Formula	Space group	Case	Functional	Result
orthorhombic B2CoFe	Pmc2_1, No. 26	-	PBE	longest Co bond length in the first coordination shell 2.140 Å
Fe3Co2	C2/m	-1% biaxial strain in the (010) plane	PBE	longest Co bond length in the first coordination shell 2.470 Å; strain along the (010) plane normal 1.235 %
orthorhombic CoCuSi2	Pmc2_1, No. 26	(001) in-plane biaxial strain of +0.75%	PBEsol	longest Co bond length in the first coordination shell 2.355 Å; strain along the (001) plane normal -0.665 %
orthorhombic CoNiW2	Pmmm, No. 47	-	PBE	longest Co bond length in the first coordination shell 2.670 Å
orthorhombic B4CoLu2Ru5	Cmmm, No. 65	(010) in-plane biaxial strain of +2%	PBEsol	longest Co bond length in the first coordination shell 2.119 Å; strain along the (010) plane normal -1.783 %
RuCo2NiSi8	P2/m	-3.6% biaxial strain in the (100) plane	PBE	longest Co bond length in the first coordination shell 2.327 Å; strain along the (100) plane normal 5.265 %
monoclinic Co3Ni5Si8	Pm, No. 6	-2% strain applied along the [001] axis	PBE	longest Co bond length in the first coordination shell 2.727 Å; mean lateral strain ε_lat 0.962 %
Ru7Co	Pmmm	+2.4% biaxial strain in the (001) plane	PBE	longest Co bond length in the first coordination shell 2.747 Å; strain along the (001) plane normal -1.247 %
orthorhombic Co3PtSi4	Amm2, No. 38	(010) in-plane biaxial strain of +0.5%	PBEsol	longest Co bond length in the first coordination shell 2.896 Å; strain along the (010) plane normal -0.696 %
monoclinic CoNi2PtSi4	P2_1/m, No. 11	(001) in-plane biaxial strain of -0.8%	PBE	longest Co bond length in the first coordination shell 2.837 Å; strain along the (001) plane normal 0.727 %
orthorhombic Co3Fe2Pt	Cmmm, No. 65	(001) in-plane biaxial strain of -1%	PBE	longest Co bond length in the first coordination shell 2.998 Å; strain along the (001) plane normal 1.469 %
monoclinic AgCoTe4	P2/m, No. 10	(001) in-plane biaxial strain of +0.75%	rev-vdW-DF2	longest Co bond length in the first coordination shell 2.595 Å; strain along the (001) plane normal -0.526 %
Ir2Co3	Immm	-1.5% biaxial strain in the (001) plane	PBE	longest Co bond length in the first coordination shell 2.805 Å; strain along the (001) plane normal 1.220 %
orthorhombic Co5Ru	Amm2, No. 38	(100) in-plane biaxial strain of -1.5%	PBEsol	longest Co bond length in the first coordination shell 2.523 Å; strain along the (100) plane normal 0.879 %
arsenopyrite-type CoSb2	-	+1% strain applied along the [100] axis	PBE	longest Co bond length in the first coordination shell 2.608 Å; mean lateral strain ε_lat -0.258 %
CoPd	Cmmm	+1% uniaxial strain along [001]	PBEsol	longest Co bond length in the first coordination shell 2.629 Å; mean lateral strain ε_lat -0.383 %
orthorhombic CCo2SW2	Pmn2_1, No. 31	+2% strain applied along the [010] axis	PBE	longest Co bond length in the first coordination shell 2.089 Å; mean lateral strain ε_lat -1.494 %
monoclinic CoI4K2	P2_1/m, No. 11	(001) in-plane biaxial strain of -0.8%	PBEsol	longest Co bond length in the first coordination shell 2.539 Å; strain along the (001) plane normal 0.862 %
monoclinic CoNiO2	P2/m, No. 10	(010) in-plane biaxial strain of -3%	PBE	longest Co bond length in the first coordination shell 2.105 Å; strain along the (010) plane normal 4.057 %
orthorhombic Co3NiSi8	Cmmm, No. 65	(010) in-plane biaxial strain of -0.8%	PBE	longest Co bond length in the first coordination shell 2.324 Å; strain along the (010) plane normal 1.016 %
orthorhombic CoGe2Ni	Pmc2_1, No. 26	+0.5% strain applied along the [010] axis	LDA	longest Co bond length in the first coordination shell 2.823 Å; mean lateral strain ε_lat -0.162 %
orthorhombic CoFe2MnNi8	Pmm2, No. 25	(010) in-plane biaxial strain of +0.8%	PBE	longest Co bond length in the first coordination shell 2.559 Å; strain along the (010) plane normal -0.851 %
Ru4RhCo3	Pmm2	+2% biaxial strain in the (001) plane	PBEsol	longest Co bond length in the first coordination shell 2.688 Å; strain along the (001) plane normal -1.371 %
orthorhombic CoFe2Pt	Pmm2, No. 25	(001) in-plane biaxial strain of +1.6%	PBE	longest Co bond length in the first coordination shell 2.916 Å
monoclinic CoIr2Ni5Si8	Pm, No. 6	+2% strain applied along the [010] axis	PBE	longest Co bond length in the first coordination shell 2.864 Å; mean lateral strain ε_lat -0.784 %
monoclinic CoMo2S4	C2/m, No. 12	(010) in-plane biaxial strain of -1%	PBE	longest Co bond length in the first coordination shell 2.325 Å; strain along the (010) plane normal 0.657 %
orthorhombic CoFe3MnNi3	Pmm2, No. 25	at 3 gigapascals	PBEsol	longest Co bond length in the first coordination shell 2.818 Å; ΔV/V_0 -1.593 %
monoclinic AlCoNa2O4	C2/m, No. 12	-0.8% strain applied along the [001] axis	PBEsol	longest Co bond length in the first coordination shell 1.949 Å; mean lateral strain ε_lat 0.168 %
La2Co3	Cmce	-	PBE	longest Co bond length in the first coordination shell 2.459 Å
monoclinic Co2Fe4NiPt	C2/m, No. 12	(001) in-plane biaxial strain of +2%	PBE	longest Co bond length in the first coordination shell 2.668 Å; strain along the (001) plane normal -1.412 %
FeCoPtNi	Pmmm	+1% uniaxial strain along [010]	PBEsol	longest Co bond length in the first coordination shell 2.587 Å; mean lateral strain ε_lat -0.372 %
orthorhombic B2Co3Pd	Fmm2, No. 42	+1.5% strain applied along the [001] axis	PBEsol	longest Co bond length in the first coordination shell 2.757 Å; mean lateral strain ε_lat -0.563 %